First-principles data

r²SCAN run on amorphous InGaZnO4 (cooled at 3 K/ps), In atom (bonded to 5 O at 2.04 to 2.27 Å), defect-free, quenched sample 1 (remark: such values missed their lab check, which had only other elements; a learned potential made the glass) finished: C_Q(¹¹⁵In) = 191 MHz, quadrupolar asymmetry = 0.50